When niobium carbide (NbC) [Fm-3m, cubic] (using the HfC cell parameters) is calculated with DFT (LDA), the mean NN distance is 2.289 Å and the average nearest-neighbor distance at the 6-coordinate Nb site is 2.289 Å.